Computed values

| compound | symmetry | functional | result |
|---|---|---|---|
| dibarium silicate (Ba2SiO4) | P21/m | HSE06 | mean distance from Si to its 4 nearest neighbours 1.635 Å |
| Sn2Si3Ge3 | Cm | r2SCAN | mean distance from Si to its 4 nearest neighbours 2.482 Å; mean distance from Ge to its 4 nearest neighbours 2.490 Å |
| SnHfSiGeO7 | P1 | r2SCAN | mean distance from Si to its 4 nearest neighbours 1.637 Å |
| ordered PtSn0.5Si0.5S | P21 | r2SCAN | mean distance from Si to its 4 nearest neighbours 2.383 Å; mean distance from Sn to its 4 nearest neighbours 2.554 Å |
| ordered Sn0.25Si0.125Ge0.625 | Cm | r2SCAN | mean distance from Si to its 4 nearest neighbours 2.436 Å; mean distance from Ge to its 4 nearest neighbours 2.530 Å |
| ordered Si0.25Ge0.75O2 | C2 | PBEsol | mean distance from Si to its 4 nearest neighbours 1.631 Å; mean distance from Ge to its 4 nearest neighbours 1.750 Å |
| Pb2SiGe5 | Cm | r2SCAN | mean distance from Si to its 4 nearest neighbours 2.493 Å; mean distance from Ge to its 4 nearest neighbours 2.561 Å |
| PtSiGe | Pmn21 | r2SCAN | mean distance from Si to its 4 nearest neighbours 2.431 Å |